Computed values

| Crystal | Space group | Case | Method | Remark | Result |
|---|---|---|---|---|---|
| HfZr5C3N3 | Cm | -3.6% biaxial strain in the (001) plane, other dimensions held | DFT-PBEsol | - | electronic density of states near the Fermi level (within about 0.4 eV) 0.292 states/eV per atom; E(ε) − E(0) 65.84 meV atom⁻¹; average in-plane normal stress (+ tensile, − compressive) -26.00 GPa |
| monoclinic La₅ScSb₆ | C2/m, #12 | - | DFT (r2SCAN) | - | electronic density of states near the Fermi level (within about 0.4 eV) 0.131 states/eV per atom |
| Nb5WC3N3 | P3m1 | -1.5% biaxial strain in the (10-10) plane | DFT (r2SCAN) | - | electronic density of states near the Fermi level (within about 0.4 eV) 0.354 states/eV per atom; E(ε) − E(0) 11.26 meV atom⁻¹; average in-plane normal stress (+ tensile, − compressive) -11.08 GPa |
| trigonal B₂NSb | P3m1, #156 | - | rev-vdW-DF2 | - | electronic density of states near the Fermi level (within about 0.4 eV) 0.225 states/eV per atom |
| monoclinic MnNi₂ | P2₁/m, #11 | uniaxial ε_[100] = +3%, ε⊥ = 0 | DFT (r2SCAN) | doubtful: the cells may be in different spin or electronic states, so their differences needn't come from the stated change | electronic density of states near the Fermi level (within about 0.4 eV) 1.022 states/eV per atom; degree of spin polarisation around EF -17.12 %; highest spin magnetic moment among all atomic sites 3.730 Bohr magnetons |
| orthorhombic NbSi | Cmmm, #65 | - | rSCAN | - | electronic density of states near the Fermi level (within about 0.4 eV) 0.491 states/eV per atom |
| trigonal TiMo₃S₂Se₆ | P3m1, #156 | - | rev-vdW-DF2 | - | electronic density of states near the Fermi level (within about 0.4 eV) 0.169 states/eV per atom |
| orthorhombic Ti₂Mn₂Ir₂GaSi | C222, #21 | spiral order, spins rotating in 120° steps | BLYP | - | electronic density of states near the Fermi level (within about 0.4 eV) 0.836 states/eV per atom; highest spin magnetic moment among all atomic sites 0.004 Bohr magnetons |
| NbMoWPt2Si6 | P1 | P1 order with 0% unlike pairs | DFT-PBEsol | doubtful: the average over energy may be far from the value at the Fermi level itself, and can even change the other way | electronic density of states near the Fermi level (within about 0.4 eV) 0.468 states/eV per atom |
| CuMoO4 | C2/c | - | DFT-PBEsol | doubtful: two programs disagree under PBEsol | electronic density of states near the Fermi level (within about 0.4 eV) 0.210 states/eV per atom |
| orthorhombic La₂FeO₄ | Fmmm, #69 | - | DFT (r2SCAN) | - | electronic density of states near the Fermi level (within about 0.4 eV) 0.272 states/eV per atom; degree of spin polarisation around EF -59.90 %; highest spin magnetic moment among all atomic sites 3.315 Bohr magnetons |
| R-phase NiTi | P3̄, #147 | biaxially strained by -1% in the (0001) plane | hybrid DFT (HSE06) | - | electronic density of states near the Fermi level (within about 0.4 eV) 0.678 states/eV per atom |
| trigonal Cr₃NbZr₂N₆ | P3m1, #156 | - | TASK | - | electronic density of states near the Fermi level (within about 0.4 eV) 0.276 states/eV per atom; degree of spin polarisation around EF 3.68 %; highest spin magnetic moment among all atomic sites 2.978 Bohr magnetons |
| Hf7W6O30 | P3 | - | DFT (r2SCAN) | - | electronic density of states near the Fermi level (within about 0.4 eV) 0.182 states/eV per atom |
| MoRh | Amm2 | - | DFT-PBEsol | - | electronic density of states near the Fermi level (within about 0.4 eV) 0.898 states/eV per atom |
| trigonal TaPtSe₄ | P3̄m1, #164 | ordered, space group P3̄m1, 50% unlike pairs | HSE06+D3(BJ) | doubtful: the cell's symmetry or starting geometry may have kept it from a lower structure | electronic density of states near the Fermi level (within about 0.4 eV) 0.314 states/eV per atom |
| FeIr2Zn | P4/mmm | - | optB88-vdW | - | electronic density of states near the Fermi level (within about 0.4 eV) 0.873 states/eV per atom; highest spin magnetic moment among all atomic sites 2.265 Bohr magnetons |
| monoclinic BaSrCu₃O₅ | Pm, #6 | - | r²SCAN-L | - | electronic density of states near the Fermi level (within about 0.4 eV) 0.269 states/eV per atom |
| monoclinic Ca₈Ni₃Pt | Pm, #6 | under uniaxial strain of -2.4% in the [001] direction | DFT-PBEsol | - | electronic density of states near the Fermi level (within about 0.4 eV) 0.722 states/eV per atom; E(ε) − E(0) 2.086 meV atom⁻¹; uniaxial stress σ (positive in tension) -0.936 GPa |
| trigonal Ge₃Sn₈C | P3m1, #156 | under biaxial strain of +3% in the (0001) plane, other dimensions fixed | rMS-RPBEl | - | electronic density of states near the Fermi level (within about 0.4 eV) 0.178 states/eV per atom |
| Ta2WFe | P4/mmm | spins alternating (100) planes | r²SCAN-L | - | electronic density of states near the Fermi level (within about 0.4 eV) 0.734 states/eV per atom; highest spin magnetic moment among all atomic sites 0.932 Bohr magnetons |
| rhombohedral Ba₄TiRu₃O₁₂ | R3̄m, #166 | P = 5 GPa | DFT-PBEsol | - | electronic density of states near the Fermi level (within about 0.4 eV) 0.455 states/eV per atom; degree of spin polarisation around EF -12.64 %; highest spin magnetic moment among all atomic sites 0.734 Bohr magnetons |
| Sn5SSe5Te4 | P3m1 | - | DFT (LDA) | - | electronic density of states near the Fermi level (within about 0.4 eV) 0.309 states/eV per atom |
| hexagonal Au₂SnBi | P6̄m2, #187 | ordered, space group P6̄m2, 50% unlike pairs | hybrid DFT (HSE06) | - | electronic density of states near the Fermi level (within about 0.4 eV) 0.344 states/eV per atom |